When CdGa₃₆P₃₆S (R3) (nonmagnetic calculation) is calculated with r²SCANh, the enthalpy of formation is -0.55 eV/atom.